## SnSi5 (Imm2, orthorhombic)
WC results
calculated electronic band gap: 0.3 eV